Crystal; Space group; Case; Method; Formation energy [eV]
monoclinic KAlS₂; C2, #5; neutral interstitial K, 32-atom cell, from the pure elements; r2SCAN+rVV10; 0.42